Task: estimate the r2SCAN result for an O atom (bonded to 1 In, 1 Ga and 1 Zn; 3.83 Å from the defect) at an O vacancy holding one H (charge -1; as H on metal; the missing O was bonded to 2 In, 1 Ga and 1 Zn; nearest metals Zn at 1.8 Å, In at 1.8 Å, Ga at 1.9 Å, In at 2.7 Å and Ga at 3.3 Å) in InGaZnO₄ quenched into the amorphous state at 270 K ps⁻¹ (remark: not checked against measurements; a learned potential made the glass; it may ionize in a larger cell; metals trap two of the electrons, and in HSE06 such forms are almost never as stable as charge +1; includes a lasting rearrangement of the glass; without the cell's charged background, about 0.2 eV higher per unit of positive charge; with the core hole its sign may differ).
Answer: O 1s binding energy shift in the initial-state approximation, relative to the O mean in the pristine film -0.42 eV and initial-state O 1s core-level binding energy shift relative to the same atom in the defect-free structure -0.36 eV